{"formula": "MnPt9Au2", "sg": "P4/mmm", "xc": "PBEsol+DMFT", "largest persistent d-electron local moment in the paramagnet [μB]": 4.019, "maximum equal-time d-shell moment [μB]": 4.122}
{"formula": "RuZrNbN2 (ruthenium zirconium niobium nitride)", "sg": "#160", "xc": "PBEsol+DMFT", "largest persistent d-electron local moment in the paramagnet [μB]": 0.158, "maximum equal-time d-shell moment [μB]": 1.685, "quasiparticle mass enhancement": 1.124}
{"formula": "BaTi2InO6", "sg": "Cm", "case": "on the lattice of BaTi2AlO6", "xc": "PBEsol+DMFT", "largest persistent d-electron local moment in the paramagnet [μB]": 0.972, "maximum equal-time d-shell moment [μB]": 1.387}
{"formula": "Sc3RhPd2Ga3 intermetallic", "sg": "#189", "xc": "PBEsol+DMFT", "largest persistent d-electron local moment in the paramagnet [μB]": 0.037, "maximum equal-time d-shell moment [μB]": 1.180, "quasiparticle mass enhancement": 1.012}
{"formula": "Rh2ZnPtBi8 intermetallic", "sg": "#139", "xc": "PBEsol+DMFT", "largest persistent d-electron local moment in the paramagnet [μB]": 0.038, "maximum equal-time d-shell moment [μB]": 1.124, "quasiparticle mass enhancement": 1.030}
{"formula": "FeAl intermetallic", "sg": "#221", "case": "sheared by +3% between the [001] and [110] axes", "xc": "PBEsol+DMFT", "largest persistent d-electron local moment in the paramagnet [μB]": 0.584, "maximum equal-time d-shell moment [μB]": 1.728, "quasiparticle mass enhancement": 1.737}
{"formula": "Mo2MnS2Se4", "sg": "#156", "xc": "PBEsol+DMFT", "remark": "not the ground state", "largest persistent d-electron local moment in the paramagnet [μB]": 2.687, "maximum equal-time d-shell moment [μB]": 3.036}
{"formula": "Zr4HfTaMo2C8", "sg": "#12", "xc": "PBEsol+DMFT", "largest persistent d-electron local moment in the paramagnet [μB]": 0.148, "maximum equal-time d-shell moment [μB]": 1.744, "quasiparticle mass enhancement": 1.065}
{"formula": "anti-CdI2-type Ti2O", "xc": "PBEsol+DMFT", "largest persistent d-electron local moment in the paramagnet [μB]": 0.081, "maximum equal-time d-shell moment [μB]": 1.575, "quasiparticle mass enhancement": 1.221}
{"formula": "CaCuO2", "sg": "P21/m", "case": "at 6 GPa", "xc": "PBEsol+DMFT", "largest persistent d-electron local moment in the paramagnet [μB]": 0.845, "maximum equal-time d-shell moment [μB]": 0.935}
{"formula": "Pd3Co2In2 intermetallic", "sg": "#12", "xc": "PBEsol+DMFT", "largest persistent d-electron local moment in the paramagnet [μB]": 1.327, "maximum equal-time d-shell moment [μB]": 1.755, "quasiparticle mass enhancement": 4.119}
{"formula": "Cu2PbS2Te", "sg": "Imm2", "xc": "PBEsol+DMFT", "largest persistent d-electron local moment in the paramagnet [μB]": 0.019, "maximum equal-time d-shell moment [μB]": 0.439, "quasiparticle mass enhancement": 1.009}